Simulation summary

Crystal, Space group, Theory, Remark, Result
fcc titanium, -, PET-OMAD-S (machine-learned potential), -, elastic stiffness c11 87.37 GPa; elastic stiffness c12 103.5 GPa; elastic stiffness c44 50.32 GPa
Bi2RuTiO6, R3, MACE-MPA-0 (machine-learned potential), -, elastic stiffness c11 181.9 GPa; elastic stiffness c12 168.9 GPa; elastic stiffness c13 86.71 GPa; elastic stiffness c33 127.5 GPa; elastic stiffness c44 35.35 GPa
Na2HCl, P4/mbm, PET-OMAD-S (machine-learned potential), -, elastic stiffness c11 59.66 GPa; elastic stiffness c12 4.00 GPa; elastic stiffness c13 -1.53 GPa; elastic stiffness c33 88.11 GPa; elastic stiffness c44 -1.24 GPa
Cu2CdMnCl6, R3, MACE-MPA-0 (machine-learned potential), doubtful: it relaxed to a cell whose proportions differ from the given one's by over 8%, elastic stiffness c11 47.76 GPa; elastic stiffness c12 21.06 GPa; elastic stiffness c13 0.09 GPa; elastic stiffness c33 4.00 GPa; elastic stiffness c44 0.21 GPa